Calculations on GaInO3 (space group Cm) (sheared by +2.25% between the [010] and [100] axes) with PBE yield a mean electron effective mass of 0.16 electron masses.
With LDA, we obtain for CdMnS2 (space group Cm) (+1.2% uniaxial strain along [100]) a mean electron effective mass of 0.24 electron masses.
With PBEsol, we obtain for ZrSiC2 (space group P63mc) a mean electron effective mass of 0.47 electron masses.
With rev-vdW-DF2, we obtain for H12CuGeN2O6 (space group P-1) (keeping the H12CuSnN2O6 lattice) (remark: doubtful) a mean electron effective mass of 3.68 electron masses.